First-principles data

With DFT-r2SCAN, we obtain for orthorhombic BC$_{3}$Ta$_{3}$ [Imm2, orthorhombic] a volume per atom of 10.5 Å3/atom.
Calculations on YZnAl4 [F-43m] with SevenNet-0 (machine-learned potential) yield an E$_{form}$ of -0.23 eV per atom.
With evGW@r²SCAN, we obtain for orthorhombic barium titanium oxide (BaTi$_{2}$O$_{5}$) [Pnma, orthorhombic] (biaxially strained by -0.75% in the (100) plane) a theoretical lowest direct bandgap of 5.783 eV.
With DFT-HSE06, we obtain for Co4Cu3 [I4/mmm] (remark: doubtful: the run may have ended in a false, metastable or unconverged electronic or spin state) a magnetic moment of 1.06 μ_B/atom.
Calculations on cubic NiAu intermetallic [Pm$\bar{3}$m, cubic] with DFT (LDA) yield an average DOS within approximately ±0.2 eV of the Fermi level of 1.177 states/eV per atom and an avg. Fermi velocity v$_{F}$ of 2.669 10⁵ m/s.
Calculations on monoclinic Ga$_{7}$P$_{6}$Sb [Cm, monoclinic] with evGW0@r²SCAN yield a theoretical lowest direct bandgap of 1.704 eV.
With DFT-r2SCAN, we obtain for trigonal scandium bismuth antimonide (Sc$_{2}$BiSb) [P3m1, trigonal] (P3m1 site ordering, fraction of unlike pairs = 12%) a ρ$_{calc}$ of 6.558 g/cm^3, a mean distance to the closest neighbouring atom of 2.973 Å, a cell length a of 4.214 Å and a cell parameter along the c axis of 27.71 Å.
With PBEsol+DMFT, we obtain for Heusler AlCo$_{2}$Ta a largest persistent d-electron local moment in the paramagnet of 0.482 Bohr magnetons, a maximum instantaneous local moment of a d shell of 1.450 Bohr magnetons and a mass enhancement factor of 1.860.
Calculations on monoclinic GaIn$_{3}$SeTe$_{3}$ [Cm, monoclinic] with PET-OMAD-S (machine-learned potential) yield an E$_{form}$ of -0.30 eV per atom.
Calculations on orthorhombic niobium phosphide (Nb$_{2}$P$_{3}$) [Cmcm, orthorhombic] with PET-MAD-S 1.6 (machine-learned potential) yield a G$_{Hill}$ of 79.31 GPa, a Hill Young's modulus E$_{H}$ of 201.9 GPa, a Poisson's ratio (Voigt–Reuss–Hill average) of 0.273, an isotropic aggregate V$_{P}$ of 6.614 km/s, a S-wave velocity of the polycrystalline material of 3.697 km/s and a Debye temperature from elastic wave velocities of 486.7 K.
With DFT (LDA), we obtain for tetragonal NiIn$_{4}$Ag intermetallic [P4/mmm, tetragonal] (remark: doubtful: it includes the strain energy of another functional's geometry) an E$_{form}$ of 0.04 eV per atom.
Calculations on PdCu2Al [P4/mmm] with SCAN+rVV10 yield a volume per atom of 12.6 Å3/atom.